First-principles data

Compound & Space group & Case & Method & Result & experiment \\
\hline
Ag1 Li2 Mg1 & F-43m & - & DFT (r2SCAN) & D_calc 3.45 g/cm^3; signed distance to the hull of all other phases (positive above) 7 meV per atom; cohesive energy (E_coh) 2.08 eV atom⁻¹; total density of states (TDOS) at EF 0.38 per eV per atom & - \\
Mn1 Pd1 Te4 & C2/m & - & r2SCAN+rVV10 & D_calc 7.33 g/cm^3; signed distance to the hull of all other phases (positive above) 24 meV per atom; cohesive energy (E_coh) 3.34 eV atom⁻¹; total density of states (TDOS) at EF 0.39 per eV per atom & - \\
wolframite-type indium niobate & - & - & r2SCAN+rVV10 & D_calc 6.27 g/cm^3; signed distance to the hull of all other phases (positive above) -58 meV per atom; cohesive energy (E_coh) 6.03 eV atom⁻¹ & - \\
Ba(N3)2 & P21/m & - & DFT (r2SCAN) & D_calc 3.23 g/cm^3; signed distance to the hull of all other phases (positive above) 65 meV per atom; cohesive energy (E_coh) 4.63 eV atom⁻¹ & density 3.22 g/cm³ \\
Ge4 O12 Ti1 Zr3 & Pm & - & DFT (r2SCAN) & D_calc 4.83 g/cm^3; signed distance to the hull of all other phases (positive above) 191 meV per atom; cohesive energy (E_coh) 6.12 eV atom⁻¹ & - \\
L10 TiGa & P4/mmm & no spin & DFT (r2SCAN) & D_calc 6.33 g/cm^3; cohesive energy (E_coh) 4.29 eV atom⁻¹; total density of states (TDOS) at EF 0.611 per eV per atom & - \\
monoclinic double perovskite strontium yttrium niobate & - & - & DFT (r2SCAN) & D_calc 5.34 g/cm^3; signed distance to the hull of all other phases (positive above) -34 meV per atom; cohesive energy (E_coh) 6.51 eV atom⁻¹ & - \\
Hf2TiN & R-3m & - & DFT (r2SCAN) & D_calc 10.68 g/cm^3; signed distance to the hull of all other phases (positive above) 146 meV per atom; cohesive energy (E_coh) 6.53 eV atom⁻¹; total density of states (TDOS) at EF 0.60 per eV per atom & - \\
tetragonal strontium magnesium tungstate & - & - & DFT (r2SCAN) & D_calc 6.45 g/cm^3; signed distance to the hull of all other phases (positive above) -56 meV per atom; cohesive energy (E_coh) 6.04 eV atom⁻¹ & - \\
LiSO3F & C2/m & - & r2SCAN+rVV10 & D_calc 2.41 g/cm^3; signed distance to the hull of all other phases (positive above) -31 meV per atom; cohesive energy (E_coh) 4.28 eV atom⁻¹ & - \\
Nb5 Re1 & Cmmm & - & DFT (r2SCAN) & D_calc 10.42 g/cm^3; signed distance to the hull of all other phases (positive above) 5 meV per atom; cohesive energy (E_coh) 6.78 eV atom⁻¹; total density of states (TDOS) at EF 0.90 per eV per atom & - \\
roterbärite (BiCuPdSe₃) & - & - & DFT (r2SCAN) & D_calc 7.38 g/cm^3; signed distance to the hull of all other phases (positive above) -19 meV per atom; cohesive energy (E_coh) 3.35 eV atom⁻¹ & - \\
Bi1 Br5 Ca4 & Cmmm & - & r2SCAN+rVV10 & D_calc 3.88 g/cm^3; signed distance to the hull of all other phases (positive above) 50 meV per atom; cohesive energy (E_coh) 3.84 eV atom⁻¹ & - \\
In2GeS4 & C2/m & - & DFT (r2SCAN) & D_calc 4.57 g/cm^3; signed distance to the hull of all other phases (positive above) 80 meV per atom; cohesive energy (E_coh) 3.48 eV atom⁻¹ & - \\
Sb1 Sn4 Te3 & I4/mmm & - & r2SCAN+rVV10 & D_calc 6.64 g/cm^3; signed distance to the hull of all other phases (positive above) 22 meV per atom; cohesive energy (E_coh) 3.22 eV atom⁻¹; total density of states (TDOS) at EF 0.41 per eV per atom & - \\
Ba4 O16 Ru1 Sn11 & P1 & - & HSEsol & D_calc 6.17 g/cm^3; signed distance to the hull of all other phases (positive above) 207 meV per atom & - \\